First-principles data

harmonic transition-state theory on optB88-vdW//rev-vdW-DF2 predicts that the reaction SiH2F2* → SiHF2* + H* on Si-terminated NbSi2(10-12) (remark: the same calculation in rev-vdW-DF2 missed its lab check on barriers) has a log10(kf/s⁻¹) at 200 °C of 12.7, a log10(kf/s⁻¹) at 300 °C of 12.8, a log10(kf/s⁻¹) at 400 °C of 12.9, a common logarithm of the rate constant of the back reaction in s⁻¹ per site, at 300 °C and unit coverages of 9.7 and a log₁₀ of the surface reaction probability per collision from the gas phase at 300 °C of 0.0.

RPBE//r2SCAN+rVV10 predicts that the reaction Hthd → thd* + H* (by O-H scission, with the H going to the surface's N; Hthd = 2,2,6,6-tetramethyl-3,5-heptanedione (enol)) on clean (100) surface of TiN (supercell area of 1.78 nm²) (remark: r2SCAN+rVV10 missed its lab check on barriers; a structure isn't fully relaxed; the path was followed in a higher electronic state) has an energy barrier with respect to the adsorbed state of 0.10 eV and an apparent barrier (transition state vs. separated reactants) of 0.65 eV.